Calculated properties

The recoil ejection of Br from the surface of pristine Al(110) after an uptake of 2.2 Br atoms nm⁻² (Br recoil perpendicular to and away from the surface, outermost site, 1 Br–Al surface bond, cell area 0.90 nm², 0 K) was studied in r²SCAN, where its initial length of the Br–Al bond to the surface equals 2.31 Å, its initial Bader charge of the Br recoil atom equals -0.78 e and its pre-recoil average Bader net charge of the aluminum atoms bonded to it equals 0.67 e.
Within r2SCAN molecular dynamics, the recoil ejection of Mo from the surface of initially bare Mo(100), then modified (added N: 5.1 per nm²) (kick along the outward normal to the Mo atom, which has 9 Mo-Mo and 2 Mo-N bonds to the surface and lies 0.44 Å below the highest atom, 0.79 nm² cell at 0 K) (remark: this method missed its lab check on differences between elements' cohesive energies; from the kinematics of one elastic head-on hit from behind, so not a sputtering threshold) is found to have a lowest helium ion kinetic energy that can impart the threshold recoil of 48.1 eV, a lowest neon ion kinetic energy that can impart the threshold recoil of 12.9 eV, a lowest argon ion kinetic energy that can impart the threshold recoil of 8.90 eV, a lowest krypton ion kinetic energy that can impart the threshold recoil of 7.42 eV, a lowest xenon ion kinetic energy that can impart the threshold recoil of 7.57 eV and a critical electron-beam energy for recoil ejection of 258 keV.
Substitutional Hg on the Sn site in cassiterite (SnO2) (total magnetic moment 1 μB for q = +1 and 2 μB for q = 0) was studied in HISS (remark: this method missed its lab check), where its (+/0) donor level above the valence band equals 0.95 eV and its (+/0) donor level below the conduction band equals 3.10 eV.
Within rev-vdW-DF2, the band of the rock of NH2 bonded to two Hf (3 modes per cell) at the reacting site before the step N-H* + HfCl4 → N-HfCl3* + HCl on aminated monoclinic HfO2(001) with 3.8 bridging NH2 and 3.8 bridging OH per square nanometre (1.1 nm² surface cell) (remark: such values missed their lab check in r2SCAN+rVV10) is found to have an ω_harm (intensity-weighted mean) of 573 cm-1.
The reaction Si(CF3COO)3* + CF3COOH(g) → Si(CF3COO)4* + H* (on O) at a top Si atom (originally bonded to 4 O) on amorphous SiO2 presenting 1.4 free OH per nm² (1.45 nm² supercell) was studied in ωB97M-V//r2SCAN+rVV10 (remark: not checked against measurements; a state is an ion pair, not a neutral adsorbed molecule; a state may be metastable; another Si also takes a fifth neighbour, which the equation doesn't show; crowded by its periodic images; one patch of a glass that a learned potential made; the site is in a strained three-membered ring; the surface is metastable, as it has a lower form), where its ligand uptake energy (negative = exothermic) equals -0.85 eV.
Within PBEsol on HSE06 geometries, substitutional B on the C site complexed with substitutional S on the C site in 4H-SiC (4H polytype, charge 0, spin 1/2, on the hexagonal site of C and the quasi-cubic site of C, about C1 symmetry, nucleus: C with 4 Si at 1.84 to 1.89 Å, 1.84 Å from the atom with the most spin) (remark: probably depends on the cell's size) is found to have a ¹³C Fermi contact term a of 33.1 MHz, a ¹³C anisotropic hyperfine parameter b (A∥ = a + 2b) of 0.66 MHz and a spin density integrated over the atom's Voronoi cell of 0.025 electrons.
Within r2SCAN+rVV10, one H2 molecule on a freestanding defect-free InSe single layer (at the saddle point for passage through the sheet) is found to have an aperture widening (avg. in-plane shift of nearest atoms away from guest) of 0.09 Å.
Within rev-vdW-DF2//r2SCAN+rVV10, the removal of one surface atom as ZrF(g) on initially bare ZrN(100) with 7.2 N per nm² removed and 3 F put in place of each (0.84 nm² supercell) (remark: not checked against measurements; a rebuilt layer, which a real surface needn't reach; an upper bound; its electronic state is in doubt) is found to have a removal energy of the most easily removed site found, with surface species providing any ligands of 6.47 eV.
a (110) superlattice of rock-salt MgO and ZnO (3 and 1 cation planes in turn, stress-free, space group Pmmm, pseudocubic axes a ≤ b, single domain at 0 K and fixed strain) was studied in r2SCAN+rVV10 with PBEsol's Born charges and ε∞ (remark: not checked against measurements; r2SCAN+rVV10 misses the rise in permittivity seen in real (Be,Mg)O films), where its lowest principal value of the static dielectric constant κ equals 11.3, its intermediate principal value of the static permittivity tensor equals 11.7 and its largest eigenvalue of the static dielectric tensor equals 12.4.
Within r2SCAN on r2SCAN+rVV10 geometries, a C atom (bonded to 3 H and B; C-B 1.61 Å) of intact adsorbed BMe3 on pristine α-Al2O3(0001) (adsorbate coverage of 0.73 per nm²) is found to have a Bader atomic charge q(C) in the electronic ground state of -0.56 e, an atoms-in-molecules (AIM) charge on C with the core vacancy present and its charge counted of -1.30 e and a ΔN_Bader of the adsorbate (core-hole state minus ground state, overestimates charge transfer) of 0.13.
one W adatom at the A step of Ag(111), the step with a square microfacet was studied in transition-state theory on r2SCAN+rVV10 (remark: this method missed its lab check on barriers; the adatom is metastable, as it's lower once it enters or rearranges the surface), where its periphery-diffusion hopping rate per path along the foot of the step at 25 °C equals 960000 s⁻¹, its periphery-diffusion hopping rate per path along the foot of the step at 100 °C equals 1.8e+07 s⁻¹, its periphery-diffusion hopping rate per path along the foot of the step at 250 °C equals 5.3e+08 s⁻¹ and its periphery-diffusion hopping rate per path along the foot of the step at 400 °C equals 3.4e+09 s⁻¹.
Ga on a lattice site complexed with S on a lattice site in Si (total magnetic moment 0 μB for q = +1 and 1 μB for q = 0) was studied in r²SCAN (remark: such values missed their lab check), where its PL FWHM (0 K, electron capture, initial charge +1) equals 0.06 eV and its free-to-bound emission linewidth at 0 K (hole capture in charge state 0) equals 0.07 eV.
Within HSE, substitutional Li on the Mg site complexed with substitutional Ti on the Mg site in MgO (most stable configuration of each charge state) (remark: the supercell may bias an open shell's anisotropy; not checked against measurements) is found to have a min. slope of formation energy vs. (001) biaxial tensile strain across orientational variants of the defect, charge 0 of -30 meV/%, a max. slope of formation energy vs. (001) biaxial tensile strain across orientational variants of the defect, charge 0 of 7 meV/%, a lowest slope of formation energy vs. tensile strain among defect orientations, uniaxial stress along [110], charge 0 of -15 meV/% and a strain sensitivity of the defect formation energy under [110] uniaxial tensile stress, signed maximum over orientations (q = 0) of 3 meV/%.
cubic BN (F-43m) with Se/(Se+N) = 3.12% (2.7×10²¹ cm⁻³) (periodically repeated neutral dopants, lattice constants fixed at the undoped r2SCAN values, no SOC) was studied in r²SCAN (remark: not checked against measurements), where its doping-induced shift of the lowest VBM-derived level equals -1.220 eV, its spectral weight of the lowest sublevel of the split valence band edge equals 9 %, its energy shift upon doping of the second-lowest component of the split valence band maximum equals 0.153 eV and its spectral weight (SW) of the second lowest of the levels split from the top of the valence band equals 89 %.
An O atom (bonded to 2 Ga and 1 Zn; 3.96 Å from the defect) at an O vacancy with one H 2.0 Å away (charge -1; as H on metal; the missing O was bonded to 2 Ga and 2 Zn; the metals nearest to the vacant site are Ga at 1.5 Å, Zn at 1.6 Å, Ga at 2.0 Å, Zn at 2.7 Å and Zn at 2.8 Å) in amorphous Ga-Zn oxide (Ga:Zn = 2:1) was studied in LAK on r2SCAN geometries (remark: such values missed their lab check; a learned potential made the glass; metals trap two of the electrons), where its electric quadrupole coupling constant C_Q of the O-17 nucleus equals 4.87 MHz.
Substitutional Zn on the Si site in zinc blende Si0.5Ge0.5 (chemically ordered alloy, total spin moment of 1 μ_B in the -1 charge state and 0 μ_B in the -2 charge state) was studied in HISS (remark: from an extrapolated curve; such barriers missed their lab check, and real ones can be far lower), where its Marcus barrier for electron capture in charge state -1 equals 0.56 eV, its hole capture barrier Eb (classical, CCD, initial charge state q = -2) equals 0.31 eV and its nonradiative hole capture barrier in the Marcus approximation, charge state -2 before capture equals 0.16 eV.